DFT results

DFT-r2SCAN run on dilithium oxide(110) surface [Fm-3m, cubic], 8.1 Å film finished: calculated smallest direct gap = 3.915 eV